DFT (r2SCAN) predicts that La8Zn7C8As [Cm, No. 8] has a rigidity modulus of 29 GPa and a modulus of elasticity of 76 GPa. DFT (r2SCAN) predicts that the (1 0 1) surface plane of HfMnSi (hafnium manganese silicide) [Pnma, No. 62] has a surface energy per unit area of 2.37 J/m^2. DFT (r2SCAN) gives Ba3Sb2O8 [R-3m, No. 166] a calculated electronic band gap of 3.63 eV. Experimentally, Ag2MoO4 (Fd-3m) has a density of 6.18 g/cm³ (cubic, 298 K). r2SCAN+U+rVV10 gives beta-Ag2MoO4 a D_calc of 6.32 g/cc and an energy above the convex hull of competing phases of -13 meV atom⁻¹.